NaRhF4 (sodium rhodium fluoride) (P2_1/c, No. 14) by r2SCAN shifted to the HSE06 gap → photon energy at which the direct absorption coefficient reaches 1 μm⁻¹ 3.19 eV, calculated excess of the optical onset over the energy gap 0.02 eV, photon energy at which the direct absorption coefficient reaches 10 μm⁻¹ 3.62 eV, 589 nm absorption coefficient due to k-conserving transitions 0.00 per μm, ideal solar cell efficiency for a 0.5 μm thick absorber with direct absorption only 2.8 %
RbCaTiCl6 (C2/c) by r2SCAN+U+rVV10 shifted to the HSE06 gap → photon energy at which the direct absorption coefficient reaches 1 μm⁻¹ 2.94 eV, calculated excess of the optical onset over the energy gap 0.13 eV, photon energy at which the direct absorption coefficient reaches 10 μm⁻¹ 4.84 eV, 589 nm absorption coefficient due to k-conserving transitions 0.00 per μm, ideal solar cell efficiency for a 0.5 μm thick absorber with direct absorption only 1.1 %
C8H7ClFNO (Cc, No. 9) by r2SCAN+rVV10 shifted to the HSE06 gap → photon energy at which the direct absorption coefficient reaches 1 μm⁻¹ 4.64 eV, calculated excess of the optical onset over the energy gap 0.01 eV, photon energy at which the direct absorption coefficient reaches 10 μm⁻¹ 4.69 eV, 589 nm absorption coefficient due to k-conserving transitions 0.00 per μm, ideal solar cell efficiency for a 0.5 μm thick absorber with direct absorption only 0.0 %
GdCrF6 (gadolinium chromium fluoride) (R-3, No. 148) by r2SCAN+U shifted to the HSE06 gap → photon energy at which the direct absorption coefficient reaches 1 μm⁻¹ 5.98 eV, calculated excess of the optical onset over the energy gap 0.12 eV, photon energy at which the direct absorption coefficient reaches 10 μm⁻¹ 8.62 eV, 589 nm absorption coefficient due to k-conserving transitions 0.00 per μm, ideal solar cell efficiency for a 0.5 μm thick absorber with direct absorption only 0.0 %
GeB2S4 (Cccm, No. 66) by r2SCAN shifted to the HSE06 gap → photon energy at which the direct absorption coefficient reaches 1 μm⁻¹ 2.93 eV, calculated excess of the optical onset over the energy gap 0.38 eV, photon energy at which the direct absorption coefficient reaches 10 μm⁻¹ 3.19 eV, 589 nm absorption coefficient due to k-conserving transitions 0.00 per μm, ideal solar cell efficiency for a 0.5 μm thick absorber with direct absorption only 4.9 %
BaCo2V2O8 (I41/acd) by r2SCAN+U shifted to the HSE06 gap → photon energy at which the direct absorption coefficient reaches 1 μm⁻¹ 3.84 eV, calculated excess of the optical onset over the energy gap 0.04 eV, photon energy at which the direct absorption coefficient reaches 10 μm⁻¹ 4.00 eV, 589 nm absorption coefficient due to k-conserving transitions 0.00 per μm, ideal solar cell efficiency for a 0.5 μm thick absorber with direct absorption only 0.2 %
Fe2PdCl8 (iron palladium chloride) (C2/m, No. 12) by r2SCAN+U+rVV10 shifted to the HSE06 gap → photon energy at which the direct absorption coefficient reaches 1 μm⁻¹ 3.20 eV, calculated excess of the optical onset over the energy gap 0.33 eV, photon energy at which the direct absorption coefficient reaches 10 μm⁻¹ 3.58 eV, 589 nm absorption coefficient due to k-conserving transitions 0.00 per μm, ideal solar cell efficiency for a 0.5 μm thick absorber with direct absorption only 3.7 %
CsFeTi2O6 (cesium iron titanium oxide) (C2/c, No. 15) by r2SCAN+U shifted to the HSE06 gap → photon energy at which the direct absorption coefficient reaches 1 μm⁻¹ 4.09 eV, calculated excess of the optical onset over the energy gap 0.12 eV, photon energy at which the direct absorption coefficient reaches 10 μm⁻¹ 4.36 eV, 589 nm absorption coefficient due to k-conserving transitions 0.00 per μm, ideal solar cell efficiency for a 0.5 μm thick absorber with direct absorption only 0.0 %
C24H32Cl2N8O2Pt (P-1, No. 2) by r2SCAN+rVV10 shifted to the HSE06 gap → photon energy at which the direct absorption coefficient reaches 1 μm⁻¹ 3.58 eV, calculated excess of the optical onset over the energy gap 0.09 eV, photon energy at which the direct absorption coefficient reaches 10 μm⁻¹ 3.83 eV, 589 nm absorption coefficient due to k-conserving transitions 0.00 per μm, ideal solar cell efficiency for a 0.5 μm thick absorber with direct absorption only 0.9 %
Li4WO5 (lithium tungsten oxide) (P-1, No. 2) by r2SCAN shifted to the HSE06 gap → photon energy at which the direct absorption coefficient reaches 1 μm⁻¹ 5.16 eV, calculated excess of the optical onset over the energy gap 0.08 eV, photon energy at which the direct absorption coefficient reaches 10 μm⁻¹ 5.38 eV, 589 nm absorption coefficient due to k-conserving transitions 0.00 per μm, ideal solar cell efficiency for a 0.5 μm thick absorber with direct absorption only 0.0 %
CsCaInBr6 (cesium calcium indium bromide) (P312, No. 149) by r2SCAN+rVV10 shifted to the HSE06 gap → photon energy at which the direct absorption coefficient reaches 1 μm⁻¹ 4.20 eV, calculated excess of the optical onset over the energy gap 0.08 eV, photon energy at which the direct absorption coefficient reaches 10 μm⁻¹ 4.44 eV, 589 nm absorption coefficient due to k-conserving transitions 0.00 per μm, ideal solar cell efficiency for a 0.5 μm thick absorber with direct absorption only 0.0 %
TlSO3Cl (R-3m, No. 166) by r2SCAN shifted to the HSE06 gap → photon energy at which the direct absorption coefficient reaches 1 μm⁻¹ 5.09 eV, calculated excess of the optical onset over the energy gap 0.09 eV, photon energy at which the direct absorption coefficient reaches 10 μm⁻¹ 5.75 eV, 589 nm absorption coefficient due to k-conserving transitions 0.00 per μm, ideal solar cell efficiency for a 0.5 μm thick absorber with direct absorption only 0.0 %
Rb2FeCl2F2 (C2/m, No. 12) by r2SCAN+U shifted to the HSE06 gap → photon energy at which the direct absorption coefficient reaches 1 μm⁻¹ 4.59 eV, calculated excess of the optical onset over the energy gap 0.40 eV, photon energy at which the direct absorption coefficient reaches 10 μm⁻¹ 6.44 eV, 589 nm absorption coefficient due to k-conserving transitions 0.00 per μm, ideal solar cell efficiency for a 0.5 μm thick absorber with direct absorption only 0.0 %
TlRh(SO4)2 (C2/m) by r2SCAN shifted to the HSE06 gap → photon energy at which the direct absorption coefficient reaches 1 μm⁻¹ 3.81 eV, calculated excess of the optical onset over the energy gap 0.51 eV, photon energy at which the direct absorption coefficient reaches 10 μm⁻¹ 5.02 eV, 589 nm absorption coefficient due to k-conserving transitions 0.00 per μm, ideal solar cell efficiency for a 0.5 μm thick absorber with direct absorption only 0.6 %
Nd2Hf2O5S2 (I4/mmm, No. 139) by r2SCAN shifted to the HSE06 gap (remark: 4f levels left out) → photon energy at which the direct absorption coefficient reaches 1 μm⁻¹ 3.82 eV, calculated excess of the optical onset over the energy gap 0.47 eV, photon energy at which the direct absorption coefficient reaches 10 μm⁻¹ 5.08 eV, 589 nm absorption coefficient due to k-conserving transitions 0.00 per μm, ideal solar cell efficiency for a 0.5 μm thick absorber with direct absorption only 0.2 %
Na3BiCl6 (C2) by r2SCAN shifted to the HSE06 gap+SOC → photon energy at which the direct absorption coefficient reaches 1 μm⁻¹ 3.95 eV, calculated excess of the optical onset over the energy gap 0.04 eV, photon energy at which the direct absorption coefficient reaches 10 μm⁻¹ 3.95 eV, 589 nm absorption coefficient due to k-conserving transitions 0.00 per μm, ideal solar cell efficiency for a 0.5 μm thick absorber with direct absorption only 0.0 %
CaLaGa3OS6 (P2_1, No. 4) by r2SCAN shifted to the HSE06 gap → photon energy at which the direct absorption coefficient reaches 1 μm⁻¹ 4.05 eV, calculated excess of the optical onset over the energy gap 0.24 eV, photon energy at which the direct absorption coefficient reaches 10 μm⁻¹ 4.43 eV, 589 nm absorption coefficient due to k-conserving transitions 0.00 per μm, ideal solar cell efficiency for a 0.5 μm thick absorber with direct absorption only 0.1 %
Cs3Mg2Cl7 (I4/mmm) by r2SCAN+rVV10 shifted to the HSE06 gap → photon energy at which the direct absorption coefficient reaches 1 μm⁻¹ 6.26 eV, calculated excess of the optical onset over the energy gap 0.20 eV, photon energy at which the direct absorption coefficient reaches 10 μm⁻¹ 7.19 eV, 589 nm absorption coefficient due to k-conserving transitions 0.00 per μm, ideal solar cell efficiency for a 0.5 μm thick absorber with direct absorption only 0.0 %
C10H12O4 (P2_1/c, No. 14) by r2SCAN+rVV10 shifted to the HSE06 gap → photon energy at which the direct absorption coefficient reaches 1 μm⁻¹ 7.06 eV, calculated excess of the optical onset over the energy gap 0.07 eV, photon energy at which the direct absorption coefficient reaches 10 μm⁻¹ 7.47 eV, 589 nm absorption coefficient due to k-conserving transitions 0.00 per μm, ideal solar cell efficiency for a 0.5 μm thick absorber with direct absorption only 0.0 %
Fr2LiCr3F12 (R-3m) by r2SCAN+U shifted to the HSE06 gap → photon energy at which the direct absorption coefficient reaches 1 μm⁻¹ 4.96 eV, calculated excess of the optical onset over the energy gap 0.16 eV, photon energy at which the direct absorption coefficient reaches 10 μm⁻¹ 8.18 eV, 589 nm absorption coefficient due to k-conserving transitions 0.00 per μm, ideal solar cell efficiency for a 0.5 μm thick absorber with direct absorption only 0.0 %
Ba2CaMg3F12 (barium calcium magnesium fluoride) (R-3m, No. 166) by r2SCAN shifted to the HSE06 gap → photon energy at which the direct absorption coefficient reaches 1 μm⁻¹ 9.10 eV, calculated excess of the optical onset over the energy gap 0.23 eV, photon energy at which the direct absorption coefficient reaches 10 μm⁻¹ 9.63 eV, 589 nm absorption coefficient due to k-conserving transitions 0.00 per μm, ideal solar cell efficiency for a 0.5 μm thick absorber with direct absorption only 0.0 %
Ba3TeO6 (barium orthotellurate) (R-3, No. 148) by r2SCAN shifted to the HSE06 gap → photon energy at which the direct absorption coefficient reaches 1 μm⁻¹ 5.77 eV, calculated excess of the optical onset over the energy gap 0.57 eV, photon energy at which the direct absorption coefficient reaches 10 μm⁻¹ 6.34 eV, 589 nm absorption coefficient due to k-conserving transitions 0.00 per μm, ideal solar cell efficiency for a 0.5 μm thick absorber with direct absorption only 0.0 %
Rb2CuCl3F (Amm2, No. 38) by r2SCAN+rVV10 shifted to the HSE06 gap → photon energy at which the direct absorption coefficient reaches 1 μm⁻¹ 3.36 eV, calculated excess of the optical onset over the energy gap 0.10 eV, photon energy at which the direct absorption coefficient reaches 10 μm⁻¹ 3.36 eV, 589 nm absorption coefficient due to k-conserving transitions 0.00 per μm, ideal solar cell efficiency for a 0.5 μm thick absorber with direct absorption only 0.6 %
Na2Ni2TeO6 (C2/m, No. 12) by r2SCAN+U shifted to the HSE06 gap → photon energy at which the direct absorption coefficient reaches 1 μm⁻¹ 4.95 eV, calculated excess of the optical onset over the energy gap 0.88 eV, photon energy at which the direct absorption coefficient reaches 10 μm⁻¹ 5.30 eV, 589 nm absorption coefficient due to k-conserving transitions 0.00 per μm, ideal solar cell efficiency for a 0.5 μm thick absorber with direct absorption only 0.0 %